DFT results

Calculations on the (100) surface of VWN2 (Imm2) (7.0 Å film) with PBEsol yield an electronic DOS in a window of about ±0.2 eV centered on the Fermi energy of 0.522 states/eV per atom. With PBE, we obtain for a slab model of the (110) surface of IrAl (thickness ~11 Å, Zr replacing the outermost Al atoms) an electronic DOS in a window of about ±0.2 eV centered on the Fermi energy of 0.489 states/eV per atom. Calculations on the (110) face of Hf6Al2CN (C2/m, #12) (12.7-Å-thick slab) with PBE yield an electronic DOS in a window of about ±0.2 eV centered on the Fermi energy of 0.761 states/eV per atom. Calculations on the (100) surface of PtAl2 (I4/mcm) (12.2 Å film) with PBEsol yield an electronic DOS in a window of about ±0.2 eV centered on the Fermi energy of 0.418 states/eV per atom. With revPBE, we obtain for a (100) film of MgAg3 (about 8 Å thick, with Ca for the outermost Mg) (remark: doubtful) an electronic DOS in a window of about ±0.2 eV centered on the Fermi energy of 0.389 states/eV per atom. With PBEsol, we obtain for the (010) face of ordered NbAs0.5P0.5 (Imm2, #44) (6.9-Å-thick slab) an electronic DOS in a window of about ±0.2 eV centered on the Fermi energy of 0.658 states/eV per atom. Calculations on RuIr2Si6 (I4/mmm, #139) with PBEsol yield an electronic DOS in a window of about ±0.2 eV centered on the Fermi energy of 0.461 states/eV per atom. Calculations on the (11-20) face of MoSiC2 (R3m, #160) (6.2-Å-thick slab) with PBE (remark: doubtful) yield an electronic DOS in a window of about ±0.2 eV centered on the Fermi energy of 0.337 states/eV per atom.